Simulation summary

* BiSc$_{3}$Te$_{2}$ (I4/mmm, No. 139), (110) face, thickness t = 8.8 Å: r²SCAN+D3(BJ)-ATM E$_{surf}$ 0.5 J/m2